Calculated properties

compound, symmetry, case, functional, maximum atomic moment m_max within r²SCAN+U+V [μB]
lithium molybdenum bromide Li2MoBr6, #148, element: Mo, r2SCAN+U+V (U and V by linear response), 1.65